| compound | space group | theory | modulus of rigidity (G) [GPa] | Young's modulus [GPa] |
|---|---|---|---|---|
| InSb3F18 | P-3c1, #165 | r2SCAN | 11 | 25 |
| La3AlC3 | Pmma, #51 | r2SCAN+rVV10 | 34 | 86 |